gas-phase DEA channel C₃H₈ + e⁻ → C₂H₅⁻ + CH₃, parent molecule: propane; CCSD(T)//ωB97X-D3(BJ) (remark: not checked against measurements); Eth (thermochemical, 0 K) 3.96 eV
neutral Si atom interacting with a neutral Sn atom in vacuum, lowest state identified, atoms colliding head-on, vs. initial relative kinetic energy; scalar-relativistic MP2 (remark: not checked against measurements); closest-approach distance at 1 eV 1.818 Å; closest-approach distance at 3 eV 1.723 Å; closest-approach distance at 10 eV 1.540 Å; closest-approach distance at 30 eV 1.302 Å; closest-approach distance at 100 eV 1.020 Å; closest-approach distance at 300 eV 0.791 Å
diamond cubic Si, Asᵢ center, lowest-energy configuration for each charge state; HSE06 hybrid DFT; lowest principal value of the force dipole tensor at defect charge q = -1, Fermi level at the top of the valence band (positive when it dilates the crystal) 3.0 eV; intermediate principal value of the elastic dipole tensor (positive = expansive) for charge state -1, Fermi level at the VBM 6.0 eV; maximum eigenvalue of the elastic dipole tensor Pij for q = -1 and EF = E_VBM (positive = expansive) 24.0 eV
the reaction Ti(NH2)F3* → TiF3* + NH2* on N/Ti-terminated TiN(100); rev-vdW-DF2 (remark: this method puts whole depositions too far uphill); reaction energy at infinite separation of the adsorbed species 1.79 eV
gaseous SiH(NEt2), name: (diethylamido)hydridosilicon; CCSD(T)//ωB97X-D3(BJ) (remark: not checked against measurements; more diffuse functions might bind the anion more); electron affinity (adiabatic) 0.07 eV; anion vertical detachment energy 0.12 eV
clean Ru(0001) surface, reaction Ti(NMe2)4 → Ti(NMe2)3* + NMe2* (Ti(NMe2)4 = tetrakis(dimethylamido)titanium) at a full inhibitor layer of butanethiol (bound by BuSH → C4H9S* + ½ H2; 5.7 per nm²), cell footprint 1.57 nm²; rev-vdW-DF2//r2SCAN+rVV10 (remark: not checked against measurements; a surface atom is drawn up, over an unknown barrier; the top may be a constrained point on the way into the layer); ETS − E(separated reactants) 7.07 eV; TS energy on the inhibited surface relative to that on the uninhibited surface, each at its best site 9.37 eV
bare Mo(110), tetrakis(dimethylamido)hafnium adsorbed on a full inhibitor layer of pyridine (bound by pyridine → C5H4N* + ½ H2; 4.6 per nm²), less one molecule per cell,, 1.54 nm² cell, gas at 10 Pa; transition-state theory on optB88-vdW//r2SCAN+rVV10 (remark: not checked against measurements; with estimated vibrations); log10(equilibrium coverage) of the molecularly adsorbed species at 250 °C, as a fraction of sites and with reactions neglected -8.4
the reaction cyclo[CH2CH2CH2CH2CH2]* → cyclo[CH2CH2CH2CH2CH]* + H* on W(110); optB88-vdW//rev-vdW-DF2 (remark: the same calculation in rev-vdW-DF2 missed its lab check); ETS − EIS, with the adsorbed reactant as initial state 0.67 eV; energy of the activated complex relative to the reactant in the gas phase 0.04 eV